According to DFT (r2SCAN), Pd2InO4 (I41/a) has a bulk modulus of 165 GPa. At the DFT (r2SCAN) level, La4SiO2 (I4/mmm) shows a bulk modulus of 73 GPa. At the hybrid DFT (HSE06) level, Bi24RhSb7Se48 (Cm) shows a computed band gap of 1.22 eV. At the r2SCAN+rVV10 level, Co2CuSnGe (P-6m2) shows a shear modulus of 54 GPa and a Young's modulus of 143 GPa.